Calculated properties

| Formula | Space group | Functional | Density [g/cm3] | Average nearest-neighbour interatomic distance [Å] | Lattice parameter a [Å] | b [Å] | c-axis length [Å] | Average distance from Hf to its 8 nearest neighbors [Å] |
|---|---|---|---|---|---|---|---|---|
| HfSe5 | Cmcm | r2SCAN+D3(BJ) | 6.114 | 2.538 | 3.681 | 13.73 | 12.33 | 2.721 |